Calculated properties

Task: estimate the optB86b-vdW on r2SCAN geometries result for Os_Ir in iridium monosilicide [Pnma] (remark: not checked against measurements).
Answer: dissolution energy of Os with elemental bulk Os and Ir as reference states 0.94 eV

Q: What does harmonic transition-state theory on r2SCAN+rVV10//rev-vdW-DF2 give for the cleavage of adsorbed SiHCl₃ to adsorbed SiHCl₂ plus adsorbed Cl on Ru/Si-terminated CsCl-type RuSi(110) precovered to 16.5 Ru per nm² (0.97 nm² cell) (remark: the same calculation in rev-vdW-DF2 missed its lab check on clean surfaces' barriers; the program warned about an electronic state; an adsorbed state may be short-lived; it may split as it lands; the saddle is mainly another motion than the bond's breaking; further bonds break past the saddle)?
A: The decadic logarithm of the forward rate coefficient in s⁻¹ at 200 °C is 11.6, the decadic logarithm of the forward rate coefficient in s⁻¹ at 300 °C is 11.8 and the decadic logarithm of the forward rate coefficient in s⁻¹ at 400 °C is 11.9.

Q: What does HSE06 hybrid DFT give for Er_Mg in rutile magnesium difluoride (remark: a lower state may be missing; a charge may not be stable; a further charge may be stable; this method missed its lab check)?
A: The lower end of the stable charge-state range is -1 e.

Q: What does optB86b-vdW on r2SCAN geometries give for niobium disilicide [P6₂22]?
A: The formation energy from the elements is -0.53 eV per atom.
Measurements on it find a formation enthalpy of -138.1 kJ/mol, or -0.4771 eV/atom (hexagonal, 298 K).

Task: estimate the r2SCAN+rVV10 result for the clean Ru(101̄0) surface after uptake of 4.4 Cl atoms/nm² (0.92 nm² cell) (remark: from a provisional projection; its electronic state is in doubt; r2SCAN+rVV10's magnetism here may be an artefact).
Answer: avg. ICOHP (Ru–Ru back bonds, intact), before modification, surface Ru binding 1 added Cl -1.64 eV and avg. ICOHP (Ru–Ru back bonds, intact), after modification, surface Ru bound to 1 added Cl -1.56 eV

Q: What does PBEsol on HSE06 geometries give for Taᵢ in gallium(III) arsenide (charge +1, spin 1, about C3v symmetry, nucleus: Ta with 4 Ga at 2.52 to 2.70 Å and 6 As at 2.83 to 2.89 Å, part of the defect and with the most spin) (remark: transition-metal guests' couplings missed their lab check; the orbital term is left out, and may be large; the isotropic part lacks core polarization)?
A: The dipolar hyperfine coupling constant of ¹⁸¹Ta (T in A∥ = a_iso + 2T) is -17.8 MHz.

Task: estimate the r2SCAN meta-GGA result for Cr_Y in trigonal yttrium oxide fluoride.
Answer: nearest-neighbour Cr–O distance, charge state 0 1.89 angstrom, Cr off-site displacement, q = 0 0.43 angstrom, nearest-neighbour Cr–O distance, charge state -1 1.96 angstrom, Cr off-site displacement, q = -1 0.78 angstrom, nearest-neighbour Cr–O distance, charge state -2 1.97 angstrom and Cr off-site displacement, q = -2 0.94 angstrom

Task: estimate the CCSD(T)//ωB97X-D3(BJ) result for the gas-phase dissociative ionization e⁻ + InMe2(NEtMe) → InMe2⁺ + NEtMe + 2 e⁻ (remark: not checked against measurements).
Answer: reaction threshold energy from thermochemistry at 0 K 8.65 eV